Calculated properties

[HSE06] ferroelectric orthorhombic HfO₂, C_O center, charge -1, spin 1/2, on the O site with 4 Hf at a mean 2.18 Å, about C1 symmetry, nucleus: C with 4 Hf at 2.13 to 2.21 Å, part of the defect and with the most spin (remark: the electron may be partly the host's own): ¹³C hyperfine tensor eigenvalue with the smallest absolute value = -28.1 MHz, ¹³C hyperfine tensor eigenvalue with the second-largest absolute value = -29.2 MHz, ¹³C hyperfine principal value Azz (largest in magnitude) = 149 MHz, core contribution to A_iso(¹³C) = -68.6 MHz
[r2SCAN+rVV10] fluorinated silicate glass (SiOF) containing 7 at.% F (Si₃₆F₈O₆₈ cell), one triplet O2 molecule, site of lowest insertion energy in one supercell, nearest atom of the unperturbed glass 3 Å from its center, tightest contact O–O 3.08 Å, thermal motion neglected (remark: the glass is a bond-switching model; the search can miss sites where the gas takes an electron or reacts): guest harm. vib. freq. (highest, glass fixed) = 1630 cm⁻¹, rigid-host harmonic frequency ω of guest mode 2 (in descending order of frequency) = 100 cm⁻¹, harmonic vibrational frequency of the guest's 3rd highest mode with the glass atoms frozen = 90 cm⁻¹, ω_harm of the guest (4th highest mode, fixed host) = 70 cm⁻¹, ω_harm of the guest (5th highest mode, fixed host) = 60 cm⁻¹
[r2SCAN] B3 AlAs, Hᵢ center, charge -1, C2v symmetry, local vibrational mode: the 4th highest of 4, mostly of atoms other than the defect's H, in a phonon gap (remark: its lab check passed, but had no case like this; the cell may be too small): vibrational frequency in the harmonic approximation = 239 cm⁻¹
[PBE0-D3(BJ)//ωB97X-D3(BJ)] gas-phase OH⁺ formation via e⁻ + CoO(OH) → CoO + OH⁺ + 2e⁻ (remark: not checked against measurements): thermodynamic threshold energy at 0 K = 16.88 eV
[r2SCAN-D4//PBE0-D3(BJ)] gas-phase reaction SiCl4(PH3) → SiCl4 + PH3 (remark: not checked against measurements; a ligand is only loosely held): bond dissociation enthalpy at 298 K = 1.9 kJ mol⁻¹
[HSE06-D3(BJ)//r2SCAN+rVV10] otherwise clean Si0.75Ge0.25(001)-2×1, strained to the lattice of Si (−1.0%), reaction Cl* + H* → HCl(g) (recombinative desorption) at the two atoms of one dimer (Si-Cl and Si-H), 2.36 nm² cell (remark: not checked against measurements; one random arrangement of the alloy): reaction energy including product desorption = 2.78 eV
[r2SCAN] C at the Σ3 (112)[1-10] symmetric tilt grain boundary in fcc Cu, interstitial, 1.6 solute atoms per nm²: minimum C-Cu distance = 1.99 angstrom, Bader charge of the C solute = -1.02 e, grain boundary expansion relative to the clean boundary, measured along the boundary normal = 0.10 angstrom
[CCSD(T)//PBE0-D3(BJ)] gas-phase reaction SbH2(tBu) → SbH2 + tBu: bond dissociation enthalpy at 298 K = 212.7 kJ mol⁻¹
[harmonic transition-state theory on r2SCAN+rVV10//rev-vdW-DF2] reaction Rh(MeCp)(chd)* + O* → Rh(cyclo[C(CH2)CHCHCHCH])(chd)* + OH* on Rh(211), chd: 1,3-cyclohexadiene (remark: the same calculation in rev-vdW-DF2 missed its lab check on barriers; the slab's lower magnetic state isn't used): log10 of the site-normalized forward rate constant in s⁻¹ at unit coverages, 200 °C = 4.3, log10 of the site-normalized forward rate constant in s⁻¹ at unit coverages, 300 °C = 5.7, log10 of the site-normalized forward rate constant in s⁻¹ at unit coverages, 400 °C = 6.7
[rev-vdW-DF2 on r2SCAN+rVV10 geometries] amorphous SiCN:H with a hydrogen content of 21 at.% (simulation cell Si₄₆N₃₂C₂₆H₂₈), reaction Si-C + HF → Si-F + H-C of one molecule with one Si-C bond, reaction at Si having 2 Si–N and 2 Si–C bonds, cleaving a representative 1.91 Å bond to C that is 4-fold coordinated by Si at 98°, 118° and 137° to the cleaved bond (remark: not checked against measurements; the glass is a bond-switching model; this glass's gap and easiest reactions may be those of defects): energy of the pre-reaction complex relative to the gas-phase molecule and the bare glass = 0.31 eV
[r2SCAN+rVV10] P42/nmc tetragonal ZrO₂:(Sc,F), Sc on 6.25% of cation sites, F on 3.12% of anion sites, zero stress, one Zr₃₀Sc₂O₆₂F₂ special quasirandom structure (SQS) (remark: this method missed its lab check): energy difference from the polar Pca2_1 phase, E − E(Pca2_1) = 33.0 meV per formula unit
[LC-ωPBE-D3(BJ)/SMD//B3LYP-D4] H₃PO₄-promoted Si–N hydrolysis of the silicon nitride model cluster Si(NHSiH₃)₂(OH)-NHSiH₃ in water, associative attack at 1 molar etchant, with 3 more water molecules included explicitly (remark: this method missed its lab check): Gibbs free energy of the third intermediate (adduct) relative to the separated reactants at 25 °C = 20.8 kJ mol⁻¹, Gibbs free energy of the fourth transition state (2 H transfers) relative to the separated reactants at 25 °C = 20.6 kJ mol⁻¹, Gibbs free energy of the fourth intermediate (adduct) relative to the separated reactants at 25 °C = 12.1 kJ mol⁻¹, G_rel of the 5th intermediate (adduct, T = 25 °C, referenced to separated reactants) = 1.8 kJ mol⁻¹, free-energy change at 25 °C on going from the separated reactants to the sixth transition state (cleavage of the Si-N bond) = 26.5 kJ mol⁻¹, free energy of the product complex with respect to the isolated reactants at 25 °C = -17.9 kJ mol⁻¹
[r2SCAN+rVV10] tetragonal Hf₀.₅Zr₀.₅O₂ in P42/nmc with Al at 6.25% and Ce at 3.12% of the cation sites and O vacancies at 1.56% of the O sites for charge neutrality, zero stress, one Zr₁₅Hf₁₄Al₂CeO₆₃ special quasirandom structure (SQS) (remark: not checked against measurements; the tetragonal cell is distorted, and is tetragonal only on average; the cell is held, and may deform if free): mean electronic dielectric constant = 4.85
[ωB97M-V/SMD//B3LYP-D4] intermediate in the aqueous cleavage of the Si-Si bond of SiH(SiH3)2-SiH3 (a cluster model of silicon) by two HF, 3 further explicit waters, etchant at 1 mol/L, its parts already together, associative path; at this point: adduct: Wiberg bond index of the Si–Si bond to the leaving group = 0.96, central Si atomic charge (IAO) = 0.38 e, IAO atomic charge on the departing Si atom = 0.36 e, Wiberg bond index (WBI) for the new Si-F bond = 0.36
[a mean-field microkinetic model on optB88-vdW//rev-vdW-DF2 (worse than guessing on published processes)] thermally activated atomic layer deposition of CoSi₂ on the Si termination of CoSi₂(111) by alternating exposure to Co(N,N,N',N'-tetramethylethylenediamine)Cl₂ and then Si₃H₈, doses: 10 Pa for 2 s then 100 Pa for 10 s, with 5 s purges, tmeda: tetramethylethylenediamine (remark: this model missed its lab check; growth from the precursor alone may be false; the precursor already loosens a ligand as it lands; the model has no sink for the precursor's carbon, so any that stays limits growth; some by-products' volatility is assumed; saturation is unsure, as dense layers rebuild the surface; no growth of CoSi2; that may be false, as this functional puts deposition too far uphill): net Co growth per cycle at 100 °C = 0.0074 atoms/nm², net Si growth per cycle at 100 °C = 0.0074 atoms/nm²
[HSE06 on r2SCAN+rVV10 geometries] polar orthorhombic (Pca21) Hf₀.₅Zr₀.₅O₂ with Ti on 6.25% of the cation sites, uniform switching with polar-spacer interchange, (111) film, ε_biax = -1%, one quasirandom Hf₁₅Zr₁₅Ti₂O₆₄ cell (remark: not checked against measurements; may be too low, as this method's own top may lie elsewhere; another path to the same state is lower): ferroelectric switching barrier = 42.9 meV per formula unit
[rev-vdW-DF2] NH₃ on the (0001) surface of ruthenium precovered with 5.9 oxygen atoms per nm², periodic surface cell of 1.02 square nanometres: net charge of the adsorbed species by Bader analysis = 0.19 e, change in surface work function after adsorption = -0.84 eV, maximum harmonic vibrational wavenumber of the adsorbate = 3411 cm⁻¹
[r2SCAN with HSE06 band edges] Si₂ON₂ [Cmc2₁, no. 36], Ga_Si center (remark: an unsure finite-size correction; the host's gap may be too narrow; this method missed its lab check): (1-/3-) CTL above the VBM = 6.26 eV, (1-/3-) CTL below the CBM = 0.36 eV
[r2SCAN on r2SCAN+rVV10 geometries] (101̄0)-plane 180° domain wall of wz-Al₀.₆₆₇Ga₀.₃₃₃N, IDB* zigzag wall, one random alloy configuration, 216-site supercell (remark: not checked against measurements): domain wall energy = 279 mJ/m², mean barrier for uniform one-step translation of the domain wall without kinks or nuclei = 585 mJ/m²
[r2SCAN ΔSCF on r2SCAN+rVV10 geometries] bare (101̄0) face of GaN, C atom (in C5H7O2; bonded to 3 H and C; one of 2 alike) of reacted acetylacetone (enol) (split into C5H7O2 (on Ga) and H (on N)), coverage 1.01 × 10¹⁴ cm⁻² (remark: not checked against measurements; other products may be lower): ΔBE(C 1s) vs. C bonded to 3 H and C in Hacac(g) (heavy neighbor at 1.50 Å) = -0.86 eV, initial-state part of the C 1s shift (relative to C bonded to 3 H and C in gaseous Hacac, 1.50 Å from its heavy neighbour) = 0.43 eV, final-state (screening) part of the C 1s shift (relative to C bonded to 3 H and C in gaseous Hacac, 1.50 Å from its heavy neighbour) = -1.29 eV
[r2SCAN] amorphous InGaZnO₄ with a low mass density of 4.75 g cm⁻³, O atom (bonded to 2 In, 1 Ga and 1 Zn; 3.48 Å from the defect) at interstitial H (charge -1; as H on metal; nearest metals In at 1.9 Å, In at 1.9 Å, Ga at 3.2 Å, Ga at 3.2 Å and Zn at 3.3 Å) (remark: such values missed their lab check; a learned potential made the glass; usually not the lowest form at this charge; includes a lasting rearrangement of the glass): NQCC C_Q for ¹⁷O = -2.22 MHz, EFG tensor asymmetry = 0.46
[transition-state theory on optB88-vdW//r2SCAN+rVV10] bare W(110), reaction Hf(OtBu)4 → C16H35HfO4* + H* (by C-H scission; Hf(OtBu)4 = tetrakis(tert-butoxo)hafnium) at a full inhibitor layer of pyridine (bound by pyridine → C5H4N* + ½ H2; 4.7 per nm²), less one molecule per cell,, 1.48 nm² cell, gas at 10 Pa (remark: not checked against measurements; assumes that the H is carried off; the inhibitors move aside, over an unknown barrier; with estimated vibrations): log10 of the site-normalised net rate (s⁻¹) at 150 °C, parallel reactions not considered = -7.0, log10 of the site-normalised net rate (s⁻¹) at 250 °C, parallel reactions not considered = -7.1, log10 of the site-normalised net rate (s⁻¹) at 350 °C, parallel reactions not considered = -7.1
[PBEsol] wurtzite AlN with Be on 16.7% of the cation sites and Ti on 16.7% of the cation sites, stress-free, one quasi-random Al32Be8Ti8N48 cell: longitudinal wave velocity along the c axis at constant electric displacement = 9.26 km/s
[r2SCAN] substitutional F on the O site in amorphous Ga-Zn-O (Ga:Zn = 1:5), at an O position whose bonds to Zn were 1.93, 1.95, 1.95 and 2.02 Å long before the defect was created (remark: a learned potential made the glass; not checked against measurements; one site in one model): reaction energy Er for occupying the vacant O site from ½F₂ (charge state going from 0 to +1, electron chemical potential at the CBM, negative if downhill) = -4.13 eV, reaction energy Er for occupying the vacant O site from ½F₂ (charge state going from +2 to +1, electron chemical potential at the CBM, negative if downhill) = -5.63 eV